Q: What does HSE06//r2SCAN+rVV10 give for the removal of one surface atom as HfF4(g) on aminated monoclinic HfO2(001), with 3.8 bridging NH2 and 3.8 bridging OH per nm², after adsorbing 5.7 HF per nm² (1.05 nm² cell) (remark: not checked against measurements; a rebuilt layer, which a real surface needn't reach; an upper bound; the starting surface has a lower form)?
A: The removal energy at the easiest site found, with any ligands taken from the surface is 5.14 eV.

Task: estimate the r²SCAN result for a freestanding 1.83 nm thick membrane with (101) surface orientation, made of Al3Ti (titanium trialuminide) (I4/mmm) (D0₂₂ structure, 21 atomic layers, Al-terminated on both faces with the cut 0.87 Å above the next Al layer, 300 K, current along [010], projected on atomic spheres).
Answer: fraction of the ballistic conductance carried by layer 1 from the top (Al) 1.8 %, fraction of the ballistic conductance carried by layer 2 from the top (Al) 0.8 %, fraction of the ballistic conductance carried by layer 3 from the top (Ti) 18.2 %, fraction of the ballistic conductance carried by layer 4 from the top (Al) 1.0 %, fraction of the ballistic conductance carried by layer 5 from the top (Al) 0.9 % and fraction of the ballistic conductance carried by layer 6 from the top (Al) 0.7 %